Calculated properties

product complex of the gas-phase protolysis Ti(N(CH3)2)2Cl2 + N2H4 → Ti(N(CH3)2)(NH2NH)Cl2 + HN(CH3)2, spin multiplicity 1
functional: r²SCAN-D4//ωB97X-D3(BJ)
remark: not checked against measurements
relative enthalpy ΔH at 298 K (isolated reactants taken as zero): -73.4 kJ/mol

product complex of the gas-phase ligand exchange Ir(acac)(cod) + Al(CH3)3 → Ir(CH3)(cod) + Al(acac)(CH3)2, singlet; acac: acetylacetonate, cod: 1,5-cyclooctadiene
functional: PBE0-D3(BJ)//ωB97X-D3(BJ)
remark: not checked against measurements
relative enthalpy ΔH at 298 K (isolated reactants taken as zero): -199.0 kJ/mol